Q: What does RPBE give for a single Al adatom at a B step (with a triangular microfacet), with Cu in every second site of its edge, of Al(111) (remark: the same calculation in r2SCAN+rVV10 missed its lab check on barriers; the added element's arrangement is assumed)?
A: The upper-terrace diffusion barrier (hopping) is 0.139 eV, the diffusion barrier for hopping along the lower step edge is 0.382 eV, the Ea for step descent by hopping (initial state at the upper step edge) is 0.221 eV, the Ehrlich–Schwoebel barrier for hopping (step-descent saddle energy minus terrace saddle energy) is 0.126 eV, the downhill exchange barrier at the step, from the upper edge is 0.221 eV and the Ehrlich–Schwoebel barrier for exchange (step-descent saddle energy minus terrace saddle energy) is 0.126 eV.

Q: What does ωB97M-V/C-PCM//B3LYP-D4 give for the aqueous cleavage of the Zr-O bond of Zr(OH)3-OZr(OH)3 (a cluster model of ZrO2) by HO2⁻ (keeping its O-O bond) (3 further explicit waters, etchant at 1 mol/L, an alternative to the lowest path found, a path on which the metal first binds the new group) (remark: this method missed its lab check; the metal has fewer neighbors than in many solids, so may react far more easily than its film; the metal may hold too few waters; ωB97M-V's barriers on metals are below measured ones; forms with a further bridge, which can be much lower, were left out)?
A: The activation free energy at 25 °C (largest rise from the reactants or any earlier minimum) is 43.4 kJ mol⁻¹.

Task: estimate the optB88-vdW on rev-vdW-DF2 geometries result for an ordered monolayer of the amine C6H7N (R-NH2 → RNH2*, R = phenyl) on clean RuO2(110) (2.55 molecules/nm², 1 per cell) (remark: not checked against measurements; r2SCAN+rVV10's magnetism here may be an artefact; without spin, though the layer may be magnetic).
Answer: average reaction energy per adsorbate (uncoated surface and gas as reference, negative = favourable) -2.49 eV

Task: estimate the ωB97M-V//r2SCAN+rVV10 with a CCSD(T) cluster correction result for the etch step (*N)SiF3 + HF(g) + HF(g) → *NH + HF(g) + SiF4(g) (HF breaking the last Si-N back bond, with a second HF as the proton's relay; once the site has reacted with 2 HF; the site also has a dative bond) on β-Si3N4(0001) passivated by 6.0 NH2 and 6.0 NH per nm² (surface area of 1.50 nm² per cell) (remark: r2SCAN+rVV10 missed its lab check on barriers; a higher saddle may lie on the way; a lower path may exist; the reference surface relaxed to a lower form; the saddle covers only a later part of the step).
Answer: transition-state energy vs. reactants at infinite separation 0.62 eV

Task: estimate the HSE06 result for a nearest-neighbor Nb_Hf–Sc_Hf pair in baddeleyite-type hafnium oxide (charge +1, spin 1/2, about C1 symmetry, nucleus: Nb with 7 O at 1.88 to 2.28 Å, part of the defect, 4.27 Å from the atom with the most spin) (remark: transition-metal guests' couplings missed their lab check).
Answer: isotropic hyperfine parameter a(⁹³Nb) 0.24 MHz and anisotropic hyperfine constant b of ⁹³Nb (A∥ = a + 2b) -0.13 MHz

Q: What does HSE06 on r2SCAN+rVV10 geometries give for the tetragonal (P42/nmc) phase of Hf0.5Zr0.5O2 doped with Ho on 18.8% of cation sites, with 4.69% of the O sites vacant for charge compensation (unstressed, disorder represented by a single Hf13Zr13Ho6O61 quasirandom cell) (remark: the same calculation in r2SCAN+rVV10 missed its lab check; the polar phase is strongly distorted; a more distorted form of the stress-free polar phase is lower; the tetragonal cell is distorted, and is tetragonal only on average; nearer to cubic than to tetragonal)?
A: The energy difference from the polar Pca2_1 phase, E − E(Pca2_1) is -66.5 meV per formula unit.

Q: What does LAK on r2SCAN geometries give for an O atom (bonded to 2 In and 2 Zn at 1.99 to 2.16 Å) (the lower in coupling of 2 such) in a-InZnO (In:Zn = 1:2) (pristine structure from quench run 3) (remark: such values missed their lab check; a learned potential made the glass)?
A: The electric quadrupole coupling constant C_Q of the O-17 nucleus is 1.24 MHz.

Task: estimate the r2SCAN+rVV10 result for the reaction Mg(C5H5)2(g) + NH2* → NH(MgC5H5)* + C5H6(g) (exchange with a surface group; the two bonds swap partners) at a surface Ga atom on otherwise clean Al0.25Ga0.75N(10-10) surface (H* on an N next to the site, 1.29 nm² cell) (remark: not checked against measurements; a higher saddle may lie on the way; crowded by its periodic images; one random arrangement of the alloy; the saddle covers only a later part of the step; the saddle covers only part of the step).
Answer: Ea,rev (from adsorbed products) 0.57 eV

Task: estimate the r2SCAN+rVV10 result for the etch step (*Ge)SiHF2 → *GeF + SiHF(g) (SiHF leaving) on (111)-oriented germanium in which every top surface atom carries one H atom (simulation cell of 1.25 nm²) (remark: its k-points omit Γ, so the gap may be too wide).
Answer: E_HOMO − E_vac of the slab before reaction -4.90 eV, energy of the lowest unoccupied state of the initial slab, referenced to vacuum -3.41 eV, slab HOMO energy vs. vacuum after reaction, with any gas-phase product removed -4.99 eV and E_LUMO − E_vac of the slab (after the step, any gaseous product desorbed) -3.51 eV

Q: What does PBE0-D3(BJ)//ωB97X-V give for gaseous Ru(HCOO)Cl3?
A: The S–T gap (E_singlet − E_triplet) is 12.9 kJ mol⁻¹ and the energy of the quintet relative to the triplet is 13.0 kJ/mol.

Task: estimate the RPBE//rev-vdW-DF2 result for the reaction HfCp(NH)Cl3* → HfCpCl3* + NH* on Hf/N-terminated HfN(100) (remark: this method puts whole depositions too far uphill).
Answer: ΔE of reaction with adsorbates at infinite separation 1.66 eV

Task: estimate the LC-ωPBE-D3(BJ)/SMD//B3LYP-D4 result for Si–Ge oxidation by HO2⁻(aq) in SiGe modeled as the SiH2(GeH3)-GeH3 cluster (stepwise oxidation mechanism, 2 additional explicit waters, etchant concentration 1 mol/L) (remark: this method missed its lab check; the change with temperature is unreliable; ωB97M-V's barriers for Ge and SiGe are far above those from measured etch rates).
Answer: log10 k (Eyring, per bond, k in s⁻¹, 80 °C, 1 M etchant) -0.2

Q: What does transition-state theory on r2SCAN+rVV10 give for one He atom in amorphous Hf2Si2O5N2 (at one cell's bottleneck, in a ring of 1 Hf, 5 Si, 4 N and 2 O atoms, centred 1.98 Å from the nearest atom of the undisturbed glass, closest contact He to O 2.17 Å) (remark: not checked against measurements; a learned potential made the glass; uncertain by an order of magnitude or more; a real film may be far more permeable)?
A: The common logarithm of that cell's permeation coefficient in mol/(m s Pa) for a dilute gas at 25 °C is -23.5, the common logarithm of that cell's permeation coefficient in mol/(m s Pa) for a dilute gas at 200 °C is -19.8, the common logarithm of that cell's permeation coefficient in mol/(m s Pa) for a dilute gas at 400 °C is -17.9 and the common logarithm of that cell's permeation coefficient in mol/(m s Pa) for a dilute gas at 900 °C is -15.9.

Task: estimate the G0W0@ωB97X-D3(BJ)//ωB97X-D3(BJ) result for gaseous WO2H(OiPr) (name: hydrido(isopropoxo)dioxotungsten) (remark: not checked against measurements).
Answer: BE of occupied level 13 (levels counted from the highest, degeneracies grouped) 15.8 eV, BE of occupied level 14 (levels counted from the highest, degeneracies grouped) 16.6 eV, BE of occupied level 15 (levels counted from the highest, degeneracies grouped) 17.4 eV, BE of occupied level 16 (levels counted from the highest, degeneracies grouped) 20.4 eV, BE of occupied level 17 (levels counted from the highest, degeneracies grouped) 23.3 eV and BE of occupied level 18 (levels counted from the highest, degeneracies grouped) 25.4 eV

Task: estimate the PBEsol ΔSCF on HSE06 geometries result for a Hf atom (bonded to 5 O at 2.02 to 2.31 Å and 1 Ga at 3.13 Å; 2.0 Å from the defect's centre; 0.3 Å into the amorphous HfO2 from the interface) at an O vacancy (charge 0; 0.6 Å into the amorphous InGaZn4O7 from the interface) in a stack of amorphous HfO2 film on amorphous InGaZn4O7 (remark: atoms' shifts narrowly missed their lab check; one small model of the interface; the frozen core made Hf's shifts 21% too large in test molecules).
Answer: EB(Hf 4f, with defect) − EB(Hf 4f, same atom without defect) 0.01 eV, initial-state part of the defect-induced Hf 4f BE shift (same atom, with vs. without the defect) 0.27 eV and final-state contribution to the Hf 4f core-level shift relative to the same atom without the defect -0.26 eV

Task: estimate the DLPNO-CCSD(T)/CBS//B3LYP-D4 plus ωB97M-V/SMD solvation result for the oxidation of the Si–Si bond in the silicon cluster model Si(SiH3)(OH)2-SiH3 by HO2⁻ in aqueous solution (1 further explicit water, etchant at 1 mol/L, multistep oxidation) (remark: this method missed its lab check; rough, as its top isn't a saddle; with so few waters the barrier may be far off).
Answer: activation free energy at 25 °C (largest rise from the reactants or any earlier minimum) 29.4 kJ mol⁻¹ and log10 k (Eyring, per bond, k in s⁻¹, 25 °C, 1 M etchant) 7.6